Simulation summary

Within r²SCAN+rVV10//rev-vdW-DF2, the reaction Rh(CH$_{2}$CHCH$_{2}$)(CO)$_{2}$* + O* → Rh(CH$_{2}$CHCH$_{2}$)(CO)* + CO$_{2}$* on Rh(111) precovered with 7.9 O per nm² (in-plane cell area 1.01 nm²) (remark: the same calculation in rev-vdW-DF2 missed its lab check on clean surfaces' barriers; the layer rearranges into a higher form than its reference, and a lower one may exist; the search may have missed a lower arrangement of the layer; the slab's lower magnetic state isn't used) is found to have an activation energy relative to the separately adsorbed reactants of 1.48 eV.